{"compound": "(V_O + F) near the interface of monolayer WS₂ with an overlying amorphous HfO₂ film", "system": "within non-crystalline HfO₂, 1.1 Å from interface no. 1", "method": "r2SCAN+rVV10", "remark": "one site in one model; the defect moves or rebonds away from this site; a lower structure may be missing; not checked against measurements", "binding energy (positive if bound) relative to interstitial F 5.1 Å into the amorphous HfO2 (Fermi level at the VBM of monolayer WS2) [eV]": 1.84, "binding energy (positive if bound) relative to interstitial F 5.1 Å into the amorphous HfO2 (Fermi level at mid-gap of monolayer WS2) [eV]": 1.84, "binding energy (positive if bound) relative to interstitial F 5.1 Å into the amorphous HfO2 (Fermi level at the CBM of monolayer WS2) [eV]": 1.84}